formula; system; theory; remark; ¹⁷O quadrupole coupling constant (C_Q) [MHz]; asymmetry η_Q of the quadrupole coupling tensor
amorphous indium-gallium oxide (1:5 In:Ga); "O atom (bonded to 1 In and 2 Ga; 2.21 Å from the defect) (the lower in coupling of 2 such) at an O vacancy (charge +2; the missing O was bonded to 3 Ga; nearest metals Ga at 1.8 Å, Ga at 1.9 Å, Ga at 3.3 Å, Ga at 3.5 Å and Ga at 3.6 Å)"; DFT-r2SCAN; "such values missed their lab check; a learned potential made the glass; includes a lasting rearrangement of the glass; the sign means little, as η is near 1"; -3.11; 0.97
In-Ga-Zn oxide (amorphous, 1:2:1 metal atomic ratio); "O atom (neighbours Ga at 1.79 Å (which has 4 O), In at 2.03 Å (4 O), Zn at 2.12 Å (4 O); 2.84 Å from the defect) at interstitial H (charge -1; as H on metal; nearest metals Ga at 1.7 Å, In at 2.1 Å, Zn at 3.5 Å, Ga at 3.6 Å and Ga at 3.8 Å)"; LAK on r2SCAN geometries; "such values missed their lab check; a learned potential made the glass; usually not the lowest form at this charge; includes a lasting rearrangement of the glass"; 4.27; 0.88